| Compound | System | Functional | Remark | Fermi-level position of the +4/+2 charge-state crossover above the β-Ga2O3 VBM [eV] |
|---|---|---|---|---|
| V_O–2H complex near the a-Al2O3/β-Ga2O3(-201) interface | 3.1 angstroms inside the Al2O3 (amorphous) from interface 1 | HISS | one site in one model; the passivant doesn't stay bonded at the defect; its depth differs with its charge; the same calculation in HSE06 missed its lab check | 3.77 |